Sc2IBr2 in C2/m | HSEsol | theoretical Eg^dir 1.24 eV | ρ_calc 4.03 g/cm^3 | E_hull (compound itself excluded from the hull) 11 meV atom⁻¹
Pb2AlCl7 in Pmn21 | r2SCAN+rVV10 | theoretical Eg^dir 4.35 eV
Ca2BeN2 in C2/m | HSE | theoretical Eg^dir 2.27 eV
MgZrN2 in R-3m | HSE | theoretical Eg^dir 3.18 eV
Tl2Hg3Se3S in Cc | HSE06+D3 | theoretical Eg^dir 2.03 eV | ρ_calc 9.07 g/cm^3 | E_hull (compound itself excluded from the hull) 2 meV atom⁻¹
AcThTaO6 in Cmc2_1 | HSE | theoretical Eg^dir 4.58 eV
GdLuO3 in R-3 | HSE | theoretical Eg^dir 5.83 eV
CsPdF5 in P1, no spin | r2SCAN+rVV10 | theoretical Eg^dir 1.88 eV
PdSO4 in C2/c | HSE | theoretical Eg^dir 3.16 eV
Ba2FeO4 in C2/m | r²SCAN | theoretical Eg^dir 1.18 eV
KSr(OH)Se·4H2O in P4mm | r2SCAN+rVV10 | theoretical Eg^dir 3.44 eV
Cu2TaNbO6 in R-3 | HSE | theoretical Eg^dir 1.73 eV
TlSiI3 in R3c | HSE | theoretical Eg^dir 1.40 eV
Cs6RbPdTe2 in P1 | GGA-PBE | theoretical Eg^dir 0.32 eV
Rb2MnTiCl6 in Pmma | r2SCAN+U+rVV10 | theoretical Eg^dir 2.11 eV
Tl2MnTe2 in Ibam | r2SCAN+rVV10 | theoretical Eg^dir 1.41 eV